Computed values

Within DFT-r2SCAN, Nb10Si3B3 (space group Fmm2, No. 42) is found to have a volume of 15 Å³ per atom.